First-principles data

Task: estimate the rev-vdW-DF2 result for beta-H2CoO2 (-0.5% biaxial strain in the (0001) plane).
Answer: net magnetic moment μ 0.60 Bohr magnetons per atom

Q: What does WC give for Co2AgPd [P2/m, No. 10] (+1% uniaxial strain along [001])?
A: The net magnetic moment μ is 0.95 Bohr magnetons per atom.

Q: What does r2SCAN meta-GGA give for Cd3CoMn8O16 [C222]?
A: The net magnetic moment μ is 0.11 Bohr magnetons per atom.

Q: What does r2SCAN meta-GGA give for CoPdCu [P3m1]?
A: The net magnetic moment μ is 0.74 Bohr magnetons per atom.

Task: estimate the DFT (PBE) result for Co2RuAl [Fm-3m, No. 225] (on the lattice of Co2FeAl).
Answer: net magnetic moment μ 1.00 Bohr magnetons per atom

Task: estimate the DFT (PBE) result for B20 manganese silicide (+1% biaxial strain in the (001) plane).
Answer: net magnetic moment μ 0.49 Bohr magnetons per atom
Experimentally, unstrained MnSi (B20, P213) has a saturation moment per atom of 0.2 μB (spontaneous moment per Mn; helimagnetic in zero field).

Q: What does PBE+D3(BJ) give for VSeS [P-6m2, No. 187] (on the lattice of WSeS)?
A: The net magnetic moment μ is 0.28 Bohr magnetons per atom.

Q: What does DFT (PBE) give for TiCrC2 [Fd-3m]?
A: The net magnetic moment μ is 0.22 Bohr magnetons per atom.

Q: What does LDA (VWN) give for Fe7Ni [C2/m, No. 12]?
A: The net magnetic moment μ is 2.16 Bohr magnetons per atom.

Task: estimate the PBE0 result for rutile iron difluoride (on the lattice of MnF2).
Answer: net magnetic moment μ 0.00 Bohr magnetons per atom
In experiments on FeF2 (amorphous), the saturation moment per atom is 1.3 μB (film, approximate; saturated at high field, below 21 K, magnetization).

Task: estimate the DFT (PBEsol) result for MnNi3F8 [P2/m, No. 10].
Answer: net magnetic moment μ 0.25 Bohr magnetons per atom

Q: What does r2SCAN meta-GGA give for ZrCrN2 [P-6m2, No. 187] (remark: not the ground state)?
A: The net magnetic moment μ is 0.81 Bohr magnetons per atom.

Task: estimate the HSE06 hybrid DFT result for CrAlO2Cl2 [Pmm2, No. 25] (+3% uniaxial strain along [010]).
Answer: net magnetic moment μ 0.50 Bohr magnetons per atom

Q: What does DFT (PBE) give for SrTi2ZrO6 [R32]?
A: The net magnetic moment μ is 0.18 Bohr magnetons per atom.

Q: What does DFT (PBE) give for FeCo2Pt [Cm, No. 8] (+0.75% uniaxial strain along [001])?
A: The net magnetic moment μ is 1.61 Bohr magnetons per atom.

Task: estimate the revPBE result for trichromium silicide [Fm-3m, No. 225] (+2% biaxial strain in the (110) plane) (remark: doubtful).
Answer: net magnetic moment μ 0.49 Bohr magnetons per atom